TiSiO4 in I-4
functional: optB88-vdW
remark: doubtful: it relaxed to a cell whose proportions differ from the given one's by over 8%
volume: 17.2 Å³/atom

ordered AlAs0.5P0.5 in P-4m2, tetragonal
functional: DFT-PBE
theoretical smallest direct gap: 1.490 eV

Mn2TiMoO7 in Cm
functional: MACE-MPA-0 (machine-learned potential)
shear modulus (Hill average): 36.04 GPa
Young's modulus (Hill average): 96.98 GPa
Poisson's ratio (Hill average): 0.345
longitudinal speed of sound in a polycrystal: 6.300 km/s
transverse speed of sound in a polycrystal: 3.062 km/s
elastic Debye temperature: 421.4 K

Si
functional: DFT-r2SCAN
shear modulus (Hill average): 69.40 GPa
Young's modulus (Hill average): 168.0 GPa
elastic constant C11: 167.9 GPa
elastic constant C12: 60.97 GPa
elastic constant C44: 82.62 GPa
experiment: shear modulus 68.1 GPa (isotropic-solid value), Young's modulus 163 GPa (single crystal, listed for {111} crack plane), C11 166 GPa (single crystal, 300 K), C12 63.9 GPa (diamond, 300 K), C44 80 GPa (single crystal, 300 K)